Calculations on U2NBiSe2 (P-4m2) with DFT (r2SCAN) yield a calculated bandgap of 0.0 eV.

With TASK, we obtain for Ba4AsS3 (Pm-3m) a calculated bandgap of 0.0 eV.

Calculations on Sr2RuFeO6 (C2/m) (+0.5% uniaxial strain along [100]) with BEEF-vdW yield a calculated bandgap of 0.0 eV.

With hybrid DFT (HSE06), we obtain for Ta6FeBi2 (P-62m) (lattice parameters set to Ta6FeSb2 values) a calculated bandgap of 0.0 eV.

With DFT-PBEsol, we obtain for LuPt2Ge2 (I4/mmm) a calculated bandgap of 0.0 eV.

Calculations on 1T-SnSe2 with optB88-vdW yield a calculated bandgap of 0.3 eV. As measured, it has a band gap of 1.03 eV (n-type).

Calculations on VAg8 (I4/mmm) (alternating spin-up and spin-down (110) planes) with DFT-PBEsol yield a calculated bandgap of 0.0 eV.

Calculations on CuV2O6 (P-1) (-1% uniaxial strain along [001]) with DFT (r2SCAN) yield a calculated bandgap of 1.3 eV.

With HSE06+D3, we obtain for C2HgN2Se2 (C2/m) (at a pressure of 0.5 GPa) a calculated bandgap of 2.9 eV.

With hybrid DFT (HSE06), we obtain for Ba3CdO4 (Amm2) a calculated bandgap of 1.6 eV.

With GW (G0W0@HSE06), we obtain for Cd3Mg2Se4Te (Imm2) a calculated bandgap of 2.1 eV.

With DFT-PBEsol, we obtain for Mn2FeIr2CoAl2 (P-4m2) a calculated bandgap of 0.0 eV.

Calculations on Cu2Ge2PBi3 (C2) (lattice parameters set to Cu2Sn2PBi3 values) with DFT (r2SCAN) yield a calculated bandgap of 0.0 eV.

Calculations on CoCuAg (I4mm) (at a pressure of 8 GPa) with DFT (r2SCAN) yield a calculated bandgap of 0.0 eV.

With hybrid DFT (HSE06), we obtain for Lu2S2Te (Immm) (lattice parameters set to Y2S2Te values) a calculated bandgap of 2.7 eV.

With r²SCAN+rVV10, we obtain for C6H23N3NiO7Se (P-1) (lattice parameters set to C6H23N3NiO7S values) a calculated bandgap of 2.5 eV.